Ru(0001) + 4.0 Br nm⁻² (terrace), etch step *RuBr + *Br → RuBr2(g) (the Ru is an adatom, and takes Br from the terrace), surface area of 1.01 nm² per cell by RPBE//r²SCAN+rVV10 (remark: not checked against measurements; the open-shell product is less sure) -> energy of reaction with the products at infinite separation 3.64 eV, energy of the desorbed gaseous product relative to its adsorbed state 3.30 eV, product desorption energy, starting from its lowest-energy adsorption mode found 3.47 eV